Computed values

r2SCAN+rVV10//rev-vdW-DF2 run on CH3CH2OH* dissociation to CH3CHOH* + H* on CH3/Ru(0001) with 5.9 CH3 species/nm², slab cell with a surface area of 1.02 nm² (remark: the same calculation in rev-vdW-DF2 missed its lab check on clean surfaces' barriers; it binds differently on the clean surface) finished: difference in gas-referenced transition-state energy between the covered and clean surfaces (covered − clean) = 0.60 eV
RPBE//rev-vdW-DF2 run on Co(Me-amd)2 adsorbed on Co/Si-terminated CoSi(100) precovered with 5.1 CH3 per nm², 1.56 nm² cell, Me-amd: N,N'-dimethylacetamidinate (remark: the same calculation in rev-vdW-DF2 missed its lab check on clean surfaces) finished: adsorption energy (negative values indicate binding) = 0.34 eV, shift in adsorption energy vs. the clean surface (positive if weaker) = 2.76 eV
r2SCAN+rVV10 run on shorted metal-ferroelectric-metal structure of Pca2_1 Hf0.5Zr0.5O2(001) with Mo(110) as top and bottom electrodes, thickness 8 cation planes, ordered alloy, bcc Mo electrodes strained onto the film, abrupt single-domain, P with respect to cubic fluorite, top interface with its first electrode layer replaced by Al, P directed away from the top (remark: not checked against measurements) finished: mean bulk cation–anion polar displacement along the out-of-plane direction = 0.29 Å
DD-PBE0 on HSE06 geometries run on beta-Ga2O3 in C2/m, Be on Ga's site next to In on Ga's site, charge +1, spin 1, on the Ga site with 4 O at a mean 1.84 Å and the Ga site with 6 O at a mean 2.00 Å, about C1 symmetry, nucleus: Ga with 4 O at 1.82 to 1.93 Å, 3.2 Å from the atom with the most spin (remark: the sign means little, as η is near 1) finished: CQ(⁶⁹Ga) = 30.5 MHz
r2SCAN + T-matrix and Boltzmann transport run on 4H-silicon carbide in P63mc, tantalum atom occupying a carbon lattice site, 4H, C(k) site, q = +3, off-center Ta (vacancy-interstitial-like), no phonon-carrier scattering, orientational average (remark: this method missed its lab check on dopants that give free carriers; the defect's scattering is probably a little low) finished: threshold defect concentration (10% decrease in lattice thermal conductivity κ_lat, 300 K) = 6.7e+17 per cm³, threshold defect concentration (50% decrease in lattice thermal conductivity κ_lat, 300 K) = 1.4e+19 per cm³
LC-ωPBE-D3(BJ)/SMD//B3LYP-D4 run on H2O attack and B-N bond breaking in B(NH2)2-NHB(NH2)2 (cluster representing boron nitride), in water, +3 explicit H2O, pure H2O, associative (remark: this method missed its lab check) finished: Gibbs free energy barrier at 25 °C (largest rise from the reactants or any preceding minimum) = 95.9 kJ mol⁻¹, per-bond log10 TST rate (rate in s⁻¹) in water alone at T = 25 °C = -4.0
RPBE//r2SCAN+rVV10 run on hexagonal La2O3(0001) hydroxylated to 10.0 OH/nm², reaction OH* + NH3 → NH2* + H2O (surface group's replacement), in-plane supercell area 1.20 nm² (remark: not checked against measurements; a higher saddle may lie on the way; a lower path may exist; the product isn't quite the equation's; the saddle covers only a later part of the step) finished: energy barrier measured from the adsorbed state = 1.25 eV, ΔETS with reactants at infinite separation as reference = 1.18 eV
r2SCAN meta-GGA run on Ni3Si (trinickel silicide) in Pm-3m, L1_2 structure, uniaxial tension along [110], all other stress components relaxed (remark: past the first instability in r2SCAN) finished: interatomic distance of the most elongated Ni-Si neighbor pair at 5% strain in tension = 2.571 Å, interatomic distance of the most elongated Ni-Si neighbor pair at 7.5% strain in tension = 2.632 Å, interatomic distance of the most elongated Ni-Si neighbor pair at 8.1% strain in tension = 2.647 Å, interatomic distance of the most elongated Ni-Si neighbor pair at 8.8% strain in tension = 2.663 Å, interatomic distance of the most elongated Ni-Si neighbor pair at 9.3% strain in tension = 2.676 Å, interatomic distance of the most elongated Ni-Si neighbor pair at 10% strain in tension = 2.693 Å
HSE06 ΔSCF on r2SCAN geometries run on amorphous mixed oxide of indium, gallium and zinc in the atomic proportions 2:1:3, Zn atom (neighbours O at 1.93, 2.02 and 2.05 Å; H at 1.59 Å; nearest metal In at 2.82 Å; 1.59 Å from the defect) at an O vacancy holding two H (charge 0; as two H on metals; the missing O was bonded to 1 Ga and 3 Zn; nearest metals Zn at 1.9 Å, Zn at 2.0 Å, Zn at 2.5 Å, Ga at 3.2 Å and Zn at 3.3 Å) (remark: not checked against measurements; a learned potential made the glass) finished: Zn 2p core-level shift (CLS) from the mean Zn binding energy in the pristine film = -0.05 eV
r2SCAN+rVV10 run on Sr-doped zinc-blende Zn0.67Mg0.33O (16.7% of cations replaced), zero stress, one Zn24Mg16Sr8O48 special quasirandom structure (SQS) finished: mean Bader charge on Zn atoms = 1.25 e, mean Bader charge on Mg atoms = 1.73 e, mean Bader charge on Sr atoms = 1.53 e, mean Bader charge on O atoms = -1.46 e
HSE06 hybrid DFT run on oxygen interstitial close to the amorphous Al2O3/amorphous InGa3Zn2O8 interface, 3.6 Å deep in the a-Al2O3 layer measured from interface 1, with bonds to 1 Al and 1 O when charged +1, and to 4 Al when charged -2 (remark: one site in one model) finished: M_tot (spin) for charge state 0 = 0.00 μ_B, nearest-neighbour distance of the O atom (O–O), q = 0 = 1.446 Å, q_IAO(O), charge state 0 = -0.43 e
HSE06 (partly with r2SCAN force constants) + T-matrix run on cubic BAs in F-43m, P on B's site, neutral (remark: not checked against measurements; rough, as its electronic state depends on the k-points; the force constants are rough) finished: lowest resonance frequency in phonon scattering from the phase shifts, including broad resonances = 2.2 THz
HSE06 hybrid DFT run on theta-alumina, hafnium atom occupying an aluminum lattice site complexed with a silicon atom occupying an aluminum lattice site, charge +1, spin 1/2, on the Al site with 4 O at a mean 1.77 Å and the Al site with 6 O at a mean 1.93 Å, about Cs symmetry, nucleus: Al with 6 O at 1.81 to 2.00 Å, 3.05 Å from the atom with the most spin, mean of 2 alike (remark: this charge is never the stable one) finished: e²qQ/h of ²⁷Al = -5.10 MHz, EFG asymmetry parameter η = 0.58, Voronoi spin population of the atom = 0.010 electrons, site-projected net spin of s character (PAW sphere) = 0.007 electrons, p-projected spin magnetization within the atom's PAW sphere = 0.003 electrons, Nd↑ − Nd↓ in the atom's PAW sphere = 0.001 electrons
G0W0@ωB97X-D3(BJ)//ωB97X-D3(BJ) run on gaseous BCl(OMe), name: chloro(methoxo)boron (remark: not checked against measurements) finished: ionisation energy of occupied level 1, counted from the highest, degenerate levels grouped = 8.6 eV, ionisation energy of occupied level 2, counted from the highest, degenerate levels grouped = 11.9 eV, ionisation energy of occupied level 3, counted from the highest, degenerate levels grouped = 12.1 eV, ionisation energy of occupied level 4, counted from the highest, degenerate levels grouped = 12.4 eV, ionisation energy of occupied level 5, counted from the highest, degenerate levels grouped = 13.3 eV, ionisation energy of occupied level 6, counted from the highest, degenerate levels grouped = 13.3 eV
r2SCAN molecular dynamics run on rearranged form of amorphous Si3N4 with F and NH, one impact of a neutral 50 eV Ar atom, incident at 75° from the normal, on a line that passes 0.80 Å from H 0.7 Å above the top and 1.53 Å from N at the top, slab at 0 K (remark: one trajectory, not a mean; a learned potential made the glass) finished: max. Ar depth relative to the highest host atom (positive below, negative above) = -1.48 Å, minimum projectile–F distance along the trajectory = 1.60 Å, minimum projectile–H distance along the trajectory = 1.44 Å, minimum projectile–N distance along the trajectory = 1.89 Å, minimum projectile–Si distance along the trajectory = 2.78 Å, energy of the most energetic Si recoil in the target = 1.80 eV
r2SCAN meta-GGA run on amorphous In-Ga-O with In:Ga = 1:2, O atom (neighbours Ga at 1.88 Å (which has 4 O), Ga at 1.99 Å (4 O), In at 2.21 Å (4 O); 5.85 Å from the defect) at an O vacancy holding one H (charge 0; as H on metal; the missing O was bonded to 4 In; nearest metals In at 2.0 Å, In at 2.3 Å, In at 2.4 Å, Ga at 3.4 Å and Ga at 3.6 Å) (remark: not checked against measurements; a learned potential made the glass; it may ionize in a larger cell; this form is never the stable one in HSE06) finished: ¹⁷O Fermi contact term = -99.0 MHz, ¹⁷O hyperfine coupling Axx (smallest-magnitude principal value) = -95.0 MHz, ¹⁷O hyperfine tensor eigenvalue of second-largest magnitude = -96.0 MHz, largest-magnitude principal component of the oxygen-17 hyperfine interaction = -107 MHz
HSE06 on r2SCAN geometries run on amorphous In-Ga-O with In:Ga = 1:1, O atom (bonded to 3 Ga; 3.81 Å from the defect) at an O vacancy holding two H (charge 0; as two H on metals; the missing O was bonded to 2 In and 2 Ga; nearest metals Ga at 2.2 Å, Ga at 2.2 Å, In at 2.3 Å, In at 2.8 Å and In at 3.4 Å) (remark: such values missed their lab check; a learned potential made the glass) finished: ¹⁷O QCC (C_Q) = 4.95 MHz
one-shot HSE06 on r2SCAN+rVV10 orbitals and geometries run on M-phase (P21/c) HfO2 (101) film with 3 layers of metal ions and vacuum on both sides, before adsorption (remark: not checked against measurements; the film left that phase as it relaxed, and what it became depends on the search; the k-mesh can miss a band edge) finished: ionisation energy I (mean of top and bottom faces) = 9.84 eV, calculated band gap (counting any surface states) = 6.77 eV
ωB97M-V/SMD//B3LYP-D4 run on Si-Si bond of the silicon cluster model SiH3-SiH3 undergoing oxidation by HO2⁻ in aqueous solution, 2 additional explicit water molecules, 1 M etchant, stepwise oxidation (remark: this method missed its lab check; the change with temperature is unreliable) finished: Gibbs free energy barrier at 80 °C (largest rise from the reactants or any preceding minimum) = 66.3 kJ mol⁻¹, log10 of the per-bond transition state theory rate in s⁻¹ at 80 °C in 1 M etchant = 3.1
r2SCAN with HSE06 band edges run on InAl3As4 in P-43m, Zr on In's site, an ordered alloy, in the growth that favours it most, with chemical potentials relative to the elements of -1.89 eV for Zr and 0 eV for In (remark: not checked against measurements) finished: E_form at the VBM (q = +1) = 1.06 eV, E_form at the VBM (q = -1) = 4.68 eV, E_form at the VBM (q = -2) = 7.32 eV, defect formation enthalpy with the Fermi energy at midgap = 2.13 eV
HSE06 hybrid DFT run on monoclinic zirconia, nitrogen atom occupying an oxygen lattice site, 3-fold Zr-coordinated O site, mean distance 2.09 Å, total magnetic moment 1 μB for q = +4 and 0 μB for q = +3, metastable configuration for q = +3 (remark: it has rearranged away from the named sites; one charge is never the lowest (negative U); the host also self-traps holes; such barriers missed their lab check, and real ones can be far lower) finished: Marcus barrier for hole capture in charge state +3 = 0.00 eV
HSE06 hybrid DFT run on sinoite (disilicon dinitride oxide), boron atom occupying a silicon lattice site complexed with antisite nitrogen on the oxygen sublattice, ground-state configuration in each charge state (remark: the supercell may bias an open shell's anisotropy; not checked against measurements) finished: change in charged-state formation energy at EF = VBM, q = -1, hydrostatic ΔV/V = -1.5% = -47 meV, change in charged-state formation energy at EF = VBM, q = -1, hydrostatic ΔV/V = +1.5% = 64 meV, strain-induced shift in formation energy under -2% in-plane biaxial strain on (001), q = -1, EF = E_VBM = -12 meV, strain-induced shift in formation energy under +2% in-plane biaxial strain on (001), q = -1, EF = E_VBM = 137 meV, change in defect formation energy at -1% strain under uniaxial stress along [100], charge state -1, Fermi level at the VBM = 4 meV, change in defect formation energy at +1% strain under uniaxial stress along [100], charge state -1, Fermi level at the VBM = -5 meV
HSE06 on r2SCAN geometries run on amorphous mixed oxide of indium, gallium and zinc in the atomic proportions 3:1:2, In atom (bonded to 5 O; to 6 O without the defect; 2.65 Å from the defect) at an O vacancy (charge 0; the missing O was bonded to 4 In; nearest metals In at 2.0 Å, In at 2.1 Å, In at 2.2 Å, In at 2.6 Å and Ga at 3.5 Å) (remark: such values missed their lab check, which had only other elements; a learned potential made the glass; includes a lasting rearrangement of the glass) finished: ¹¹⁵In quadrupolar coupling constant C_Q = 244 MHz
r2SCAN meta-GGA run on amorphous In-Ga-O with In:Ga = 2:1, In atom (bonded to 6 O; 2.54 Å from the defect) at interstitial H (charge -1; as a hydroxyl; nearest metals In at 2.4 Å, In at 2.5 Å, In at 2.5 Å, In at 2.9 Å and Ga at 3.2 Å) (remark: such values missed their lab check, which had only other elements; a learned potential made the glass; it may ionize in a larger cell; metals trap two of the electrons, and in HSE06 such forms are almost never as stable as charge +1; includes a lasting rearrangement of the glass) finished: ¹¹⁵In quadrupolar coupling constant C_Q = -195 MHz, EFG asymmetry parameter η = 0.40